Computed values

Compound  Space group  System  Theory  Remark  Result  measured
VRe₈  No. 139  in the VW₈ lattice  DFT (PBEsol)  -  N(E) within ~0.2 eV of EF 1.070 states/eV per atom  -
Tl2VI5Br  I4mm  on the lattice of Cs2VI5Br  DFT (PBEsol)  doubtful: it relaxed to a cell whose proportions differ from the given one's by over 8%  N(E) within ~0.2 eV of EF 0.748 states/eV per atom; spin polarisation near the Fermi level 92.71 %; largest on-site spin moment 1.156 μ_B  -
strontium manganese trioxide  No. 167  non-spin-polarized  DFT (LDA)  -  N(E) within ~0.2 eV of EF 1.192 states/eV per atom  -
Ti5Pb  Cmmm  -  DFT (r2SCAN)  -  N(E) within ~0.2 eV of EF 1.125 states/eV per atom  -
Ta2Co6B  Fm-3m  no spin  MS-B86bl  -  N(E) within ~0.2 eV of EF 0.744 states/eV per atom; ΔE vs. the FM-initialized calculation 8.14 meV per Co atom  -
6R-tantalum disulphide  No. 160  -0.8% uniaxial deformation along [11̄00]  rev-vdW-DF2  -  N(E) within ~0.2 eV of EF 0.572 states/eV per atom; strain energy per atom 0.738 meV/atom; applied uniaxial stress (σ > 0 for tension) -1.444 GPa  -
Ca3Ag2Ga  P4/mmm  +2% biaxial strain in the (100) plane  DFT (PBEsol)  -  N(E) within ~0.2 eV of EF 0.614 states/eV per atom; strain energy per atom 5.094 meV/atom; average in-plane stress (tensile positive) 1.648 GPa  -
MnPd  No. 123  (001) biaxial strain, ε = +2%  DFT (LDA)  not the ground state  N(E) within ~0.2 eV of EF 0.678 states/eV per atom; mean magnitude of the group velocity on the Fermi surface 4.570 10⁵ m/s; spin polarisation near the Fermi level -53.01 %; largest on-site spin moment 3.648 μ_B; average in-plane stress (tensile positive) 1.829 GPa  unstrained MnPd (CuAuI type, P4/mmm): ordered moment = 4.4 μB (for Mn, 298 K, neutron diffraction)